DFT results

* missing O atom near the interface of noncrystalline Al₂O₃ with the β-Ga₂O₃(2̄01) surface, 1.4 Å into the amorphous Al2O3 from interface 1, at a site bonded to 3 Al: HISS (remark: one site in one model; a metastable level in HSE06; a lower structure may be missing; the same calculation in HSE06 missed its lab check) transition level above valence band of β-Ga2O3 (+2/+1) 4.93 eV
* missing O atom near the interface of noncrystalline SiO₂ with the β-Ga₂O₃(2̄01) surface, 1.7 Å into the β-Ga2O3 from interface 2, at a site bonded to 3 Ga: TASK (remark: one site in one model; a nearby site is lower; a lower state of another sort isn't counted; not converged with the cell's size; the same calculation in HSE06 missed its lab check) transition level above valence band of β-Ga2O3 (+2/0) 2.31 eV